With RPBE//rev-vdW-DF2, we obtain for Cl–H bond scission in adsorbed HCl on Mo(110) with a Cl precoverage of 5.3 × 10^14 cm⁻² (surface cell area 1.12 nm²) (remark: the layer rearranges into a higher form than its reference, and a lower one may exist; the saddle is mainly another motion than the bond's breaking) a reverse activation energy relative to the separately adsorbed products of 1.88 eV.